DFT results

We ran harmonic transition-state theory on rev-vdW-DF2 on the surface reaction SiH3Cl* → SiH3* + Cl* on silicon-terminated NiSi2(111) precovered with 5.2 CH2CHCH2/nm² (1.15 nm² cell) (remark: this method missed its lab check on clean surfaces' barriers; the layer has a lower arrangement that the search missed; the surface itself rearranges; the layer rearranges into a higher form than its reference, and a lower one may exist; the search may have missed a lower arrangement of the layer; only an estimate, as no saddle converged) and found that its log₁₀ of the reaction probability per gas-surface collision at 300 °C, without blocking by the layer is -21.0.